Calculations on SrPd2In2 in C2/m with DFT (r2SCAN) yield a number of electrons in occupied 4d states per Pd atom of 9.4, an occupied Pd 4d band center relative to the Fermi level of -2.91 eV, a number of electrons in occupied 5s states per In atom of 1.3, an occupied In 5s band center relative to the Fermi level of -5.78 eV, a number of electrons in occupied 5p states per In atom of 2.3 and an occupied In 5p band center relative to the Fermi level of -2.42 eV.
With r2SCAN+rVV10, we obtain for Na2BaTiSe4 in I-42m an electron DOS effective mass of 1.8 m_e, an effective DOS N$_{c}$ (T = 300 K) of 6e+19 cm⁻³, a CB1–CB2 separation of 0.10 eV, a hole effective mass m$_{h}$* of 1.1 m_e, a hole DOS mass m$_{dh}$ of 0.98 m_e and a 300 K effective density of valence-band states N$_{V}$ of 2.4e+19 cm⁻³.
Calculations on the 237Np Mössbauer spectrum of NpBr$_{3}$·6H$_{2}$O in P2/c, no. 13 with r2SCAN+rVV10 yield an isomer shift (IS) at the Np site relative to NpAl$_{2}$ of 33 mm/s.
With DFT (r2SCAN), we obtain for Sr$_{2}$Zn$_{3}$GaGe$_{4}$ in P$\bar{4}$m2, no. 115 a mean imaginary dielectric constant ε₂ due to interband transitions at wavelengths of 800 to 2500 nm of 14.